Task: estimate the hybrid DFT (HSE06) result for the (100) surface of Rb5Cl4I (C2/m) (6.8 Å film).
Answer: ionization potential 5.78 eV

Q: What does DFT (LDA) give for a (100) film of TiSrN2 (roughly 10 Å in thickness, outermost Ti sites occupied by Hf)?
A: The ionization potential is 3.27 eV.

Q: What does DFT-PBEsol give for the (100) facet of orthorhombic ordered Cd0.2Hg0.6Zn0.2Se (Imm2) (film thickness 8.5 Å)?
A: The ionization potential is 5.38 eV.

Q: What does DFT (LDA) give for the (010) surface of Al5NAs4 (Cm) (7.7 Å film)?
A: The ionization potential is 5.38 eV.